## Ca2Pd3Au4 (Fmmm)
r2SCAN meta-GGA results
theoretical band gap with SOC: 0.00 eV

## monoclinic Au1 N1 Sr6 (C2/m)
r2SCAN+rVV10 results
theoretical band gap with SOC: 0.00 eV

## rhombohedral Au8 Bi3 Sr1 (R3m)
r2SCAN meta-GGA results
theoretical band gap with SOC: 0.00 eV

## rhombohedral H1 I1 Lu1 (R3̄m)
HSE06 hybrid DFT results
theoretical band gap with SOC: 0.00 eV